Relaxed structures from a DFT study of the Ga vacancy at the P core of the 30° Shockley partial in GaP (F-43m)

They can include metastable forms and reference structures, such as a clean host or a free molecule. Learned potentials proposed many of the starting structures, and made any amorphous part.

The defect in the dipole's cell (Ga287P288, charge +1), relaxed in r2SCAN:
575
Lattice="20.6184 -18.908 0.9328 19.5518 18.908 -0.8187 0 0 15.4207" pbc="T T T"
P 12.019 9.06 -0.347
Ga 27.612 9.816 -0.27
P 16.51 5.88 -0.167
Ga 25.42 6.676 -0.189
P 18.736 9.029 -0.154
P 25.402 9.027 -0.197
Ga 14.263 9.825 -0.225
P 14.292 12.196 -0.205
P 21.047 2.739 -0.051
Ga 16.539 3.51 -0.094
Ga 23.258 3.529 -0.078
P 23.209 5.885 -0.134
Ga 18.74 6.663 -0.137
Ga 20.964 9.815 -0.148
P 20.984 12.179 -0.117
Ga 16.536 12.969 -0.13
Ga 23.209 12.965 -0.141
P 23.255 15.328 -0.067
P 16.601 15.335 -0.049
Ga 18.849 16.132 -0.021
P 18.931 -0.402 0.093
Ga 21.15 0.382 0.071
P 16.869 -3.541 0.216
Ga 12.46 -2.867 0.249
Ga 19.082 -2.757 0.188
Ga 25.829 -2.755 0.247
P 12.102 -0.524 0.221
Ga 14.376 0.397 0.222
P 28.168 -6.672 0.393
Ga 10.314 -6.117 0.424
P 10.344 -3.829 0.379
P 30.424 -3.461 0.394
Ga 30.408 -5.859 0.485
P 8.066 -6.757 0.568
Ga 5.929 -2.811 0.704
Ga 32.7 -2.78 0.781
P 6.063 -0.424 0.874
Ga 3.855 0.42 0.955
P 32.964 -0.406 1.103
P 39.643 -0.406 1.065
Ga 37.441 0.404 1.114
P 4.082 2.776 1.151
Ga 6.353 3.546 1.192
P 10.014 -0.42 1.256
P 6.4 5.908 1.316
Ga 33.221 3.638 1.395
Ga 30.978 0.638 1.506
P 10.967 2.589 1.52
P 33.213 5.969 1.457
Ga 8.663 6.658 1.492
P 30.991 2.918 1.592
Ga 28.753 6.721 1.621
P 28.746 9.062 1.636
Ga 10.896 9.851 1.561
Ga 13.086 3.54 1.733
P 13.155 5.912 1.658
P 26.55 5.909 1.733
Ga 15.384 6.68 1.743
P 15.389 9.047 1.715
Ga 24.311 9.84 1.739
Ga 26.58 3.558 1.776
P 19.872 5.889 1.798
Ga 22.094 6.68 1.79
P 22.088 9.043 1.776
Ga 17.622 9.821 1.769
P 17.646 12.186 1.798
P 24.341 12.207 1.764
Ga 19.879 12.969 1.818
P 17.691 2.741 1.852
P 24.389 2.746 1.855
Ga 19.913 3.527 1.861
P 19.936 15.333 1.896
Ga 22.168 16.13 1.881
P 22.318 -0.403 1.997
P 28.987 -0.386 1.981
Ga 17.789 0.386 2.006
Ga 24.53 0.391 1.97
P 18.022 -16.138 2.109
Ga 20.254 -15.339 2.083
P 20.228 -3.542 2.119
Ga 15.733 -2.766 2.139
Ga 22.449 -2.76 2.124
P 15.571 -0.41 2.087
P 20.305 -12.98 2.159
Ga 15.884 -12.17 2.208
Ga 22.54 -12.194 2.172
P 15.874 -9.823 2.236
P 22.556 -9.831 2.204
Ga 24.794 -9.052 2.249
Ga 18.095 -9.036 2.2
P 18.066 -6.681 2.189
P 24.784 -6.685 2.228
Ga 20.288 -5.899 2.177
P 13.538 -3.569 2.229
P 26.988 -3.529 2.216
Ga 9.415 -2.698 2.198
Ga 13.607 -5.914 2.258
Ga 27.022 -5.902 2.297
Ga 29.233 -2.752 2.271
P 29.281 -9.863 2.394
Ga 11.42 -9.078 2.363
P 11.405 -6.74 2.385
P 31.532 -6.67 2.449
Ga 7.018 -5.889 2.509
P 7.135 -3.51 2.548
Ga 33.786 -5.926 2.646
P 33.833 -3.55 2.721
Ga 36.101 -2.78 2.813
Ga 6.927 0.539 2.828
P 2.759 -0.406 2.863
Ga 0.555 0.407 2.907
P 36.273 -0.407 3.012
Ga 34.098 0.452 3.071
P 7.518 2.757 3.136
P 34.254 2.799 3.307
Ga 9.902 3.4 3.382
P 9.777 5.813 3.449
Ga 32.106 6.72 3.413
Ga 29.842 3.646 3.549
P 29.875 5.973 3.539
P 12.013 9.046 3.516
Ga 12.006 6.661 3.556
Ga 14.256 9.822 3.63
Ga 27.63 9.844 3.572
P 14.3 2.722 3.681
P 27.689 2.782 3.72
P 16.512 5.88 3.682
P 23.217 5.894 3.716
Ga 18.741 6.665 3.717
Ga 25.427 6.692 3.664
P 18.739 9.03 3.698
P 25.416 9.046 3.655
Ga 20.966 9.818 3.705
P 14.281 12.198 3.653
P 20.99 12.182 3.733
Ga 16.526 12.969 3.724
Ga 23.218 12.97 3.704
P 21.054 2.743 3.795
Ga 16.527 3.509 3.753
Ga 23.261 3.537 3.773
P 16.58 15.336 3.806
P 23.284 15.334 3.77
Ga 18.826 16.131 3.831
P 12.094 -0.455 3.899
P 18.97 -0.403 3.918
P 25.647 -0.405 3.93
Ga 21.176 0.386 3.903
Ga 27.825 0.443 3.882
P 21.346 -16.136 4.005
Ga 23.589 -15.339 4.019
Ga 19.093 -2.759 4.033
Ga 14.305 0.349 3.959
Ga 16.936 -15.33 4.052
P 16.97 -12.975 4.124
P 23.649 -12.98 4.103
Ga 19.198 -12.186 4.094
P 19.204 -9.828 4.125
Ga 21.434 -9.044 4.127
P 21.413 -6.684 4.113
Ga 16.947 -5.902 4.118
Ga 23.645 -5.907 4.14
P 16.885 -3.549 4.06
P 23.591 -3.544 4.073
Ga 25.821 -2.765 4.111
Ga 25.895 -12.205 4.166
P 25.917 -9.835 4.19
Ga 14.762 -9.052 4.176
P 14.736 -6.706 4.167
Ga 12.468 -2.716 4.188
P 12.548 -9.855 4.256
Ga 28.162 -9.058 4.296
P 28.165 -6.675 4.254
Ga 10.269 -5.878 4.291
Ga 30.407 -5.872 4.349
P 10.252 -3.501 4.282
P 30.423 -3.474 4.272
P 8.075 -6.714 4.422
Ga 5.975 -2.807 4.508
Ga 32.697 -2.773 4.648
P 6.114 -0.434 4.755
Ga 3.88 0.411 4.799
P 39.572 -0.405 4.914
P 32.938 -0.397 4.975
Ga 37.371 0.407 4.973
P 4.092 2.768 5.007
Ga 6.36 3.543 5.075
P 6.398 5.906 5.166
Ga 33.212 3.633 5.277
P 33.209 5.965 5.327
Ga 8.66 6.649 5.334
Ga 10.895 9.85 5.418
Ga 30.955 0.639 5.46
P 10.953 2.639 5.479
P 30.979 2.921 5.475
P 13.144 5.87 5.515
Ga 28.747 6.732 5.484
P 28.744 9.072 5.482
Ga 13.183 3.491 5.586
P 26.545 5.916 5.587
Ga 15.381 6.661 5.592
Ga 22.093 6.671 5.644
P 15.381 9.032 5.567
P 22.076 9.028 5.629
Ga 17.617 9.813 5.62
Ga 24.295 9.812 5.594
P 17.643 12.18 5.646
P 24.296 12.166 5.624
P 17.706 2.743 5.692
P 24.377 2.748 5.709
Ga 19.923 3.527 5.71
Ga 26.566 3.566 5.652
P 19.874 5.886 5.65
Ga 19.876 12.966 5.665
P 19.934 15.33 5.735
Ga 22.168 16.13 5.717
P 15.637 -0.405 5.83
Ga 17.836 0.386 5.823
Ga 24.49 0.392 5.832
Ga 20.238 -15.337 5.94
P 22.291 -0.406 5.851
P 28.958 -0.394 5.855
Ga 11.24 0.295 5.949
P 18.004 -16.139 5.968
P 20.297 -12.978 6.016
Ga 22.531 -12.19 6.03
P 18.065 -6.685 6.047
Ga 20.286 -5.901 6.035
P 20.222 -3.543 5.974
Ga 15.775 -2.755 5.986
Ga 22.441 -2.763 5.98
Ga 15.881 -12.173 6.07
P 15.873 -9.826 6.097
P 22.551 -9.828 6.059
Ga 24.789 -9.052 6.107
Ga 18.094 -9.039 6.058
P 24.779 -6.685 6.085
Ga 13.626 -5.936 6.103
P 13.595 -3.597 6.055
P 26.978 -3.532 6.079
Ga 29.224 -2.759 6.146
P 29.282 -9.87 6.246
Ga 11.42 -9.075 6.18
P 11.412 -6.734 6.167
Ga 27.016 -5.905 6.158
P 31.53 -6.672 6.312
Ga 9.18 -2.877 6.327
Ga 6.96 -5.966 6.371
P 6.968 -3.621 6.446
Ga 33.78 -5.914 6.507
P 33.821 -3.537 6.593
Ga 36.09 -2.774 6.674
P 2.731 -0.404 6.684
Ga 0.536 0.408 6.727
Ga 7.105 0.422 6.748
P 36.24 -0.403 6.886
P 9.18 -0.592 7.048
Ga 34.044 0.438 7.009
P 7.471 2.748 7.019
P 34.24 2.791 7.183
Ga 9.785 3.45 7.315
P 9.77 5.84 7.306
Ga 32.09 6.736 7.277
Ga 29.84 3.642 7.446
P 29.863 5.977 7.395
Ga 12.011 6.658 7.413
P 12.016 9.042 7.369
Ga 27.621 9.827 7.428
P 16.526 5.893 7.536
Ga 25.424 6.681 7.527
P 25.408 9.032 7.512
Ga 14.259 9.819 7.481
P 14.287 12.193 7.502
P 14.366 2.734 7.555
P 27.678 2.78 7.572
Ga 16.583 3.532 7.605
Ga 23.26 3.532 7.637
P 23.213 5.888 7.573
Ga 18.753 6.671 7.571
P 18.737 9.033 7.552
Ga 20.963 9.814 7.56
P 20.973 12.175 7.589
Ga 16.532 12.967 7.575
Ga 23.195 12.958 7.563
P 23.222 15.318 7.634
Ga 27.779 0.433 7.739
P 21.052 2.741 7.654
P 16.595 15.332 7.651
Ga 18.841 16.132 7.681
P 12.47 -0.455 7.836
P 18.955 -0.4 7.783
P 25.601 -0.403 7.774
Ga 14.621 0.385 7.777
Ga 21.164 0.384 7.77
P 21.341 -16.137 7.852
Ga 16.919 -15.336 7.916
Ga 23.584 -15.337 7.87
P 16.89 -3.545 7.922
P 23.579 -3.546 7.929
Ga 19.098 -2.755 7.894
P 16.967 -12.98 7.983
P 23.646 -12.979 7.953
Ga 19.193 -12.189 7.954
Ga 25.894 -12.21 8.022
P 19.203 -9.83 7.983
P 25.916 -9.839 8.045
Ga 14.756 -9.053 8.037
Ga 21.431 -9.046 7.985
P 14.734 -6.706 8.03
P 21.409 -6.686 7.97
Ga 16.945 -5.901 7.975
Ga 23.638 -5.908 7.997
Ga 12.508 -2.814 7.979
Ga 25.804 -2.758 7.968
P 12.531 -9.828 8.107
Ga 28.161 -9.061 8.148
P 28.164 -6.677 8.109
Ga 10.324 -6.06 8.137
P 10.354 -3.749 8.126
P 30.426 -3.466 8.135
Ga 30.405 -5.86 8.207
P 8.076 -6.743 8.272
Ga 5.877 -2.792 8.39
Ga 32.698 -2.71 8.526
P 5.909 -0.417 8.568
Ga 3.767 0.428 8.654
P 39.62 -0.406 8.766
Ga 37.42 0.401 8.811
P 32.852 -0.352 8.899
P 4.066 2.776 8.864
Ga 6.341 3.544 8.938
P 6.389 5.907 9.031
Ga 33.163 3.615 9.145
P 33.205 5.953 9.177
Ga 8.648 6.656 9.2
P 9.22 -0.614 9.317
P 10.984 2.696 9.32
P 30.95 2.89 9.332
Ga 28.741 6.744 9.336
P 28.741 9.079 9.341
Ga 10.897 9.849 9.272
Ga 13.212 3.521 9.44
P 13.158 5.888 9.369
P 26.546 5.907 9.447
Ga 15.394 6.672 9.448
P 15.385 9.038 9.423
Ga 24.295 9.813 9.449
Ga 26.581 3.552 9.521
P 19.875 5.888 9.508
Ga 22.095 6.671 9.502
P 22.076 9.029 9.485
Ga 17.62 9.817 9.477
P 17.641 12.182 9.505
P 24.298 12.168 9.473
Ga 19.873 12.967 9.526
P 28.873 -0.394 9.646
P 17.713 2.744 9.561
P 24.381 2.747 9.572
Ga 19.929 3.528 9.573
P 19.927 15.331 9.602
Ga 22.156 16.131 9.589
P 22.28 -0.405 9.722
Ga 11.312 0.371 9.669
Ga 17.857 0.388 9.719
Ga 24.484 0.39 9.697
P 18.012 -16.142 9.819
Ga 20.241 -15.34 9.794
P 20.223 -3.541 9.835
Ga 15.781 -2.759 9.849
Ga 22.441 -2.761 9.841
P 15.656 -0.403 9.763
P 20.299 -12.981 9.871
Ga 15.873 -12.18 9.927
Ga 22.532 -12.194 9.886
P 22.549 -9.833 9.915
Ga 18.092 -9.039 9.914
P 18.065 -6.683 9.905
P 24.773 -6.69 9.939
Ga 20.285 -5.9 9.892
P 13.583 -3.576 9.922
P 26.962 -3.539 9.928
Ga 30.929 0.631 9.946
P 15.874 -9.832 9.951
Ga 24.786 -9.055 9.961
Ga 13.622 -5.929 9.964
Ga 27.007 -5.903 10.007
Ga 9.204 -2.906 9.98
Ga 29.19 -2.722 9.976
P 29.28 -9.866 10.101
Ga 11.423 -9.083 10.065
P 11.416 -6.745 10.079
P 31.537 -6.672 10.162
Ga 6.964 -5.964 10.215
P 6.985 -3.614 10.264
Ga 33.79 -5.919 10.354
P 33.848 -3.55 10.429
Ga 7.232 0.382 10.367
Ga 36.117 -2.78 10.524
P 2.74 -0.408 10.582
Ga 0.546 0.406 10.619
P 36.339 -0.418 10.726
Ga 34.152 0.374 10.797
P 7.508 2.708 10.845
P 34.254 2.757 11.019
Ga 32.098 6.722 11.123
Ga 9.794 3.449 11.182
P 9.773 5.842 11.157
P 12.018 9.042 11.224
Ga 29.873 3.704 11.269
P 29.856 6.021 11.252
Ga 12.013 6.657 11.272
Ga 14.26 9.819 11.34
Ga 27.626 9.835 11.288
P 14.34 2.739 11.418
P 27.718 2.761 11.429
P 16.52 5.889 11.395
P 23.215 5.888 11.431
Ga 18.749 6.669 11.428
Ga 25.427 6.685 11.379
P 18.738 9.033 11.409
P 25.411 9.038 11.368
Ga 20.965 9.818 11.416
P 14.288 12.191 11.358
P 20.984 12.182 11.444
Ga 16.532 12.965 11.437
Ga 23.21 12.969 11.418
P 21.052 2.741 11.517
Ga 16.569 3.526 11.466
Ga 23.262 3.531 11.494
P 16.594 15.33 11.518
P 23.268 15.335 11.484
Ga 18.839 16.128 11.548
P 25.597 -0.405 11.647
Ga 21.162 0.385 11.649
Ga 27.786 0.384 11.586
P 21.342 -16.136 11.712
Ga 23.584 -15.338 11.732
P 12.262 -0.43 11.686
P 18.945 -0.399 11.679
Ga 14.479 0.388 11.657
Ga 16.914 -15.342 11.764
P 16.969 -12.983 11.836
P 23.646 -12.978 11.814
Ga 19.193 -12.19 11.808
P 19.202 -9.831 11.838
Ga 21.431 -9.047 11.841
P 21.409 -6.687 11.827
Ga 16.95 -5.898 11.835
P 16.891 -3.54 11.785
P 23.579 -3.549 11.788
Ga 12.45 -2.786 11.829
Ga 19.1 -2.754 11.755
Ga 25.803 -2.759 11.823
Ga 25.892 -12.201 11.882
P 25.917 -9.831 11.899
Ga 14.765 -9.053 11.887
P 14.741 -6.705 11.88
Ga 23.639 -5.909 11.853
P 12.552 -9.855 11.96
Ga 28.16 -9.042 11.998
P 28.17 -6.662 11.955
Ga 10.278 -5.936 11.992
Ga 30.411 -5.841 12.048
P 10.246 -3.565 11.973
P 30.44 -3.444 11.961
P 8.066 -6.726 12.13
Ga 5.95 -2.789 12.243
Ga 32.735 -2.744 12.357
P 6.205 -0.421 12.379
Ga 31.01 0.627 12.446
Ga 3.966 0.4 12.471
P 39.618 -0.41 12.645
P 33.064 -0.413 12.737
Ga 37.424 0.402 12.686
P 4.104 2.763 12.708
Ga 6.371 3.525 12.78
P 6.402 5.899 12.87
Ga 33.195 3.624 12.964
P 33.215 5.961 13.03
Ga 8.647 6.684 13.042
P 30.998 2.874 13.136
Ga 10.897 9.86 13.122
P 10.928 2.696 13.2
P 13.145 5.877 13.23
Ga 28.741 6.744 13.198
P 28.74 9.078 13.205
Ga 13.17 3.5 13.308
Ga 26.587 3.551 13.337
P 26.546 5.907 13.301
Ga 15.383 6.663 13.308
P 15.384 9.033 13.28
P 22.071 9.024 13.341
Ga 17.62 9.814 13.335
Ga 24.29 9.807 13.305
P 24.292 12.161 13.334
P 17.691 2.739 13.421
P 24.388 2.746 13.428
Ga 19.915 3.52 13.43
P 19.868 5.88 13.365
Ga 22.088 6.666 13.356
P 17.648 12.182 13.363
Ga 19.883 12.97 13.382
Ga 22.186 16.135 13.438
P 29.076 -0.339 13.485
P 19.948 15.335 13.457
Ga 20.242 -15.339 13.649
P 22.295 -0.405 13.589
Ga 11.162 0.361 13.607
Ga 17.767 0.383 13.588
Ga 24.499 0.391 13.562
P 18.014 -16.14 13.672
P 20.302 -12.979 13.727
Ga 22.535 -12.189 13.742
Ga 20.287 -5.899 13.749
P 13.576 -3.584 13.74
P 20.223 -3.542 13.696
Ga 15.759 -2.751 13.7
Ga 22.443 -2.762 13.698
P 15.518 -0.397 13.658
Ga 15.88 -12.172 13.776
P 15.874 -9.823 13.809
P 22.555 -9.827 13.77
Ga 18.094 -9.037 13.77
Ga 24.793 -9.047 13.817
P 18.065 -6.682 13.763
P 24.786 -6.681 13.793
Ga 13.616 -5.937 13.805
P 26.993 -3.521 13.775
Ga 29.226 -2.687 13.807
P 29.279 -9.846 13.944
Ga 11.424 -9.095 13.886
P 11.415 -6.763 13.874
Ga 27.023 -5.892 13.859
P 31.535 -6.663 14.01
Ga 9.196 -2.941 13.999
Ga 6.957 -5.977 14.085
Ga 33.791 -5.927 14.212
P 6.971 -3.633 14.151
P 33.847 -3.559 14.289
Ga 36.112 -2.778 14.386
P 2.818 -0.402 14.393
Ga 7.195 0.422 14.412
Ga 0.598 0.404 14.452
P 9.251 -0.65 14.564
P 36.322 -0.412 14.606
Ga 34.15 0.434 14.644
P 7.515 2.756 14.715
P 34.265 2.789 14.867
P 9.763 5.895 14.991
Ga 32.098 6.741 14.97
Ga 9.825 3.523 15.107
Ga 29.875 3.632 15.06
P 29.877 5.969 15.097
Ga 12.008 6.68 15.129
P 14.3 2.738 15.295
P 27.711 2.783 15.275
Ga 27.881 0.437 15.372
P 25.683 -0.396 15.486
P 21.354 -16.138 15.561
Ga 16.935 -15.332 15.618
Ga 23.596 -15.345 15.57
P 23.599 -3.54 15.64
P 16.975 -12.976 15.689
P 23.654 -12.984 15.663
Ga 19.2 -12.186 15.662
Ga 25.902 -12.212 15.727
P 19.208 -9.828 15.692
Ga 14.753 -9.043 15.743
Ga 21.437 -9.043 15.695
P 14.722 -6.693 15.74
P 21.419 -6.683 15.68
Ga 16.937 -5.897 15.686
Ga 23.649 -5.903 15.706
P 12.53 -9.824 15.822
P 25.921 -9.839 15.753
Ga 28.164 -9.056 15.858
